DFT results

We ran r2SCAN+rVV10 on Yb$_2$EuSbBr$_3$ in No. 123 and found that its imaginary part of the interband dielectric function at 3 eV is 3.3 and its imaginary part of the interband dielectric function at 5 eV is 3.8. When Ga$_2$Ru$_2$Sc in No. 127 is calculated with DFT (r2SCAN), the imaginary part of the interband dielectric function at 3 eV is 9.7 and the imaginary part of the interband dielectric function at 5 eV is 12. We ran DFT (r2SCAN) on Al$_6$Ag$_6$Sc in No. 71 and found that its imaginary part of the interband dielectric function at 3 eV is 16 and its imaginary part of the interband dielectric function at 5 eV is 4.6. We ran DFT (r2SCAN) on Ni9Ga2Te in P4/mmm and found that its imaginary part of the interband dielectric function at 3 eV is 9.2 and its imaginary part of the interband dielectric function at 5 eV is 8.2. When Al$_4$PtBaGe$_2$ in No. 166 is calculated with DFT (r2SCAN), the imaginary part of the interband dielectric function at 3 eV is 11 and the imaginary part of the interband dielectric function at 5 eV is 8.6. We ran r2SCAN+rVV10 on IrTi$_2$S$_6$ in No. 12 and found that its imaginary part of the interband dielectric function at 3 eV is 8.4 and its imaginary part of the interband dielectric function at 5 eV is 9.5. When ordered Mg$_{4.5}$Zn$_{0.5}$In in No. 123 is calculated with DFT (r2SCAN), the imaginary part of the interband dielectric function at 0.5 eV is 106, the imaginary part of the interband dielectric function at 0.75 eV is 35, the imaginary part of the interband dielectric function at 1 eV is 51, the imaginary part of the interband dielectric function at 1.25 eV is 63, the imaginary part of the interband dielectric function at 1.5 eV is 28 and the imaginary part of the interband dielectric function at 2 eV is 11. When Mg2HfPd3 in Cmmm is calculated with DFT (r2SCAN), the imaginary part of the interband dielectric function at 0.5 eV is 54, the imaginary part of the interband dielectric function at 0.75 eV is 32, the imaginary part of the interband dielectric function at 1 eV is 34, the imaginary part of the interband dielectric function at 1.25 eV is 25, the imaginary part of the interband dielectric function at 1.5 eV is 20 and the imaginary part of the interband dielectric function at 2 eV is 16. When SrZn2 in P6/mmm is calculated with DFT (r2SCAN), the imaginary part of the interband dielectric function at 0.5 eV is 38, the imaginary part of the interband dielectric function at 0.75 eV is 13, the imaginary part of the interband dielectric function at 1 eV is 16, the imaginary part of the interband dielectric function at 1.25 eV is 17, the imaginary part of the interband dielectric function at 1.5 eV is 16 and the imaginary part of the interband dielectric function at 2 eV is 6.0. When Cu$_3$NiLa$_2$ in No. 25 is calculated with DFT (r2SCAN), the imaginary part of the interband dielectric function at 3 eV is 11 and the imaginary part of the interband dielectric function at 5 eV is 4.3. We ran DFT (r2SCAN) on SnRu$_2$Sc in No. 123 and found that its imaginary part of the interband dielectric function at 3 eV is 13 and its imaginary part of the interband dielectric function at 5 eV is 13. We ran DFT (r2SCAN) on CoIr$_2$Si in No. 63 and found that its imaginary part of the interband dielectric function at 3 eV is 17 and its imaginary part of the interband dielectric function at 5 eV is 9.0. When Pd$_4$Mg$_4$Ca$_3$ in No. 71 is calculated with DFT (r2SCAN), the imaginary part of the interband dielectric function at 0.5 eV is 82, the imaginary part of the interband dielectric function at 0.75 eV is 47, the imaginary part of the interband dielectric function at 1 eV is 38, the imaginary part of the interband dielectric function at 1.25 eV is 30, the imaginary part of the interband dielectric function at 1.5 eV is 18 and the imaginary part of the interband dielectric function at 2 eV is 9.4. We ran DFT (r2SCAN) on Pd$_4$FeV in No. 47 and found that its imaginary part of the interband dielectric function at 0.5 eV is 79, its imaginary part of the interband dielectric function at 0.75 eV is 50, its imaginary part of the interband dielectric function at 1 eV is 39, its imaginary part of the interband dielectric function at 1.25 eV is 41, its imaginary part of the interband dielectric function at 1.5 eV is 45 and its imaginary part of the interband dielectric function at 2 eV is 36. When PdRuNb$_6$ in No. 139 is calculated with DFT (r2SCAN), the imaginary part of the interband dielectric function at 3 eV is 19 and the imaginary part of the interband dielectric function at 5 eV is 14. We ran DFT (r2SCAN) on GaFeU in No. 189 and found that its imaginary part of the interband dielectric function at 3 eV is 15 and its imaginary part of the interband dielectric function at 5 eV is 11. We ran DFT (r2SCAN) on Y$_8$P$_3$S$_4$ in No. 12 and found that its imaginary part of the interband dielectric function at 3 eV is 4.6 and its imaginary part of the interband dielectric function at 5 eV is 5.7. We ran r2SCAN+rVV10 on InSr$_3$N in No. 221 and found that its imaginary part of the interband dielectric function at 3 eV is 6.4 and its imaginary part of the interband dielectric function at 5 eV is 5.2. We ran r2SCAN+rVV10 on Tl2SbSe3 in C2/m and found that its imaginary part of the interband dielectric function at 0.5 eV is 5.5, its imaginary part of the interband dielectric function at 0.75 eV is 35, its imaginary part of the interband dielectric function at 1 eV is 15, its imaginary part of the interband dielectric function at 1.25 eV is 11, its imaginary part of the interband dielectric function at 1.5 eV is 11 and its imaginary part of the interband dielectric function at 2 eV is 19. We ran DFT (r2SCAN) on NiBaSbH$_2$ in No. 194 and found that its imaginary part of the interband dielectric function at 3 eV is 4.2 and its imaginary part of the interband dielectric function at 5 eV is 6.0. When Rh$_3$La$_2$GeSi$_4$ in No. 115 is calculated with DFT (r2SCAN), the imaginary part of the interband dielectric function at 0.5 eV is 74, the imaginary part of the interband dielectric function at 0.75 eV is 40, the imaginary part of the interband dielectric function at 1 eV is 27, the imaginary part of the interband dielectric function at 1.25 eV is 28, the imaginary part of the interband dielectric function at 1.5 eV is 22 and the imaginary part of the interband dielectric function at 2 eV is 13. We ran DFT (r2SCAN) on Ga$_3$YCa in No. 63 and found that its imaginary part of the interband dielectric function at 0.5 eV is 27, its imaginary part of the interband dielectric function at 0.75 eV is 15, its imaginary part of the interband dielectric function at 1 eV is 23, its imaginary part of the interband dielectric function at 1.25 eV is 23, its imaginary part of the interband dielectric function at 1.5 eV is 17 and its imaginary part of the interband dielectric function at 2 eV is 16. When Pd$_4$HfCa$_3$ in No. 123 is calculated with DFT (r2SCAN), the imaginary part of the interband dielectric function at 3 eV is 5.0 and the imaginary part of the interband dielectric function at 5 eV is 6.8. When TaZr$_2$Sc$_3$N$_6$ in No. 12 is calculated with DFT (r2SCAN), the imaginary part of the interband dielectric function at 0.5 eV is 29, the imaginary part of the interband dielectric function at 0.75 eV is 8.6, the imaginary part of the interband dielectric function at 1 eV is 21, the imaginary part of the interband dielectric function at 1.25 eV is 10, the imaginary part of the interband dielectric function at 1.5 eV is 4.9 and the imaginary part of the interband dielectric function at 2 eV is 1.8. We ran r2SCAN+rVV10 on Bi$_3$Te$_4$ in No. 12 and found that its imaginary part of the interband dielectric function at 0.5 eV is 12, its imaginary part of the interband dielectric function at 0.75 eV is 12, its imaginary part of the interband dielectric function at 1 eV is 12, its imaginary part of the interband dielectric function at 1.25 eV is 10, its imaginary part of the interband dielectric function at 1.5 eV is 15 and its imaginary part of the interband dielectric function at 2 eV is 33. We ran DFT (r2SCAN) on Pd$_{10}$CaP$_3$ in No. 225 and found that its imaginary part of the interband dielectric function at 0.5 eV is 104, its imaginary part of the interband dielectric function at 0.75 eV is 44, its imaginary part of the interband dielectric function at 1 eV is 34, its imaginary part of the interband dielectric function at 1.25 eV is 31, its imaginary part of the interband dielectric function at 1.5 eV is 28 and its imaginary part of the interband dielectric function at 2 eV is 17. When Sn$_2$GaPd$_4$Sr in No. 166 is calculated with DFT (r2SCAN), the imaginary part of the interband dielectric function at 0.5 eV is 33, the imaginary part of the interband dielectric function at 0.75 eV is 19, the imaginary part of the interband dielectric function at 1 eV is 17, the imaginary part of the interband dielectric function at 1.25 eV is 15, the imaginary part of the interband dielectric function at 1.5 eV is 14 and the imaginary part of the interband dielectric function at 2 eV is 11. When SnFe$_8$ in No. 139 is calculated with DFT (r2SCAN), the imaginary part of the interband dielectric function at 0.5 eV is 89, the imaginary part of the interband dielectric function at 0.75 eV is 51, the imaginary part of the interband dielectric function at 1 eV is 31, the imaginary part of the interband dielectric function at 1.25 eV is 21, the imaginary part of the interband dielectric function at 1.5 eV is 17 and the imaginary part of the interband dielectric function at 2 eV is 17. We ran DFT (r2SCAN) on Ca2Pt2ZnIn3 in Cm and found that its imaginary part of the interband dielectric function at 3 eV is 14 and its imaginary part of the interband dielectric function at 5 eV is 3.8. We ran DFT (r2SCAN) on Zn$_9$Cu$_4$Sr in No. 140 and found that its imaginary part of the interband dielectric function at 0.5 eV is 152, its imaginary part of the interband dielectric function at 0.75 eV is 87, its imaginary part of the interband dielectric function at 1 eV is 42, its imaginary part of the interband dielectric function at 1.25 eV is 25, its imaginary part of the interband dielectric function at 1.5 eV is 20 and its imaginary part of the interband dielectric function at 2 eV is 16. We ran DFT (r2SCAN) on Hf3Zr2Rh2 in C2/m and found that its imaginary part of the interband dielectric function at 0.5 eV is 86, its imaginary part of the interband dielectric function at 0.75 eV is 56, its imaginary part of the interband dielectric function at 1 eV is 44, its imaginary part of the interband dielectric function at 1.25 eV is 35, its imaginary part of the interband dielectric function at 1.5 eV is 25 and its imaginary part of the interband dielectric function at 2 eV is 20. When InZn$_3$Mg$_4$ in No. 123 is calculated with DFT (r2SCAN), the imaginary part of the interband dielectric function at 0.5 eV is 99, the imaginary part of the interband dielectric function at 0.75 eV is 83, the imaginary part of the interband dielectric function at 1 eV is 42, the imaginary part of the interband dielectric function at 1.25 eV is 19, the imaginary part of the interband dielectric function at 1.5 eV is 12 and the imaginary part of the interband dielectric function at 2 eV is 9.3.